Computed values

compound & space group & theory & remark & formation energy [eV/atom] \\
\hline
tetragonal Sc2CoIn & No. 123 & DFT (r2SCAN) & - & -0.5 \\
orthorhombic HfTiRu & No. 63 & MACE-MPA-0 (machine-learned potential) & - & -0.5 \\
trigonal CuPdAu7 & No. 149 & revTPSS & doubtful: it includes the strain energy of another functional's geometry & 0.0 \\
monoclinic ordered PbS0.25Se0.75 & No. 12 & hybrid DFT (HSE06) & - & -0.6 \\
rhombohedral ScMn3Ni6Cu6 & No. 146 & PET-OMat-S (machine-learned potential) & - & 0.0 \\
monoclinic ordered In0.8Al0.2P0.8Sb0.2 & No. 8 & vdW-DF-cx & doubtful: it includes the strain energy of another functional's geometry & -0.2 \\
monoclinic PtSe4 & No. 14 & TM & doubtful: it includes the strain energy of another functional's geometry & -0.2 \\
BiSb5SeTe8 & Cm & DFT (LDA) & doubtful: it includes the strain energy of another functional's geometry & -0.1 \\
RuCrP2 & Pmc21 & DFT (PBEsol) & - & -0.6 \\
monoclinic BeMg2TeSeS & No. 8 & DFT (r2SCAN) & - & -1.1 \\
tetragonal Ti3Se & No. 82 & DFT (r2SCAN) & - & -0.7 \\
tetragonal WRh & No. 123 & DFT (PBEsol) & - & -0.2 \\
monoclinic AgSbSe3 & No. 12 & DFT (r2SCAN) & - & -0.1 \\
orthorhombic Lu3Sc3Al2N & No. 42 & hybrid DFT (HSE06) & - & -0.7 \\
rhombohedral HgB2SnO6 & No. 148 & SevenNet-l3i5 (machine-learned potential) & - & -1.7 \\
monoclinic La2Zn3Ga2 & No. 12 & hybrid DFT (HSE06) & - & -0.5 \\
CsPdBr3 & C2/c & DFT (r2SCAN) & - & -1.2 \\
orthorhombic CsAsS3 & No. 71 & hybrid DFT (HSE06) & - & -0.6 \\
La4Zn3Ga & R-3m & hybrid DFT (HSE06) & - & -0.4 \\
orthorhombic ordered Sr1.5Ca0.5Au3Ag & No. 22 & PET-OMat-S (machine-learned potential) & - & -0.6 \\
monoclinic RuOsTe2Se2 & No. 5 & PET-MAD-S 1.6 (machine-learned potential) & - & -0.3 \\
monoclinic SrIn2I4 & No. 12 & hybrid DFT (HSE06) & - & -1.2 \\
In5NP3As & R3m & PET-OMat-S (machine-learned potential) & - & -0.1 \\
AlB2-type YB2 & - & hybrid DFT (HSE06) & doubtful: it includes the strain energy of another functional's geometry & -0.6 \\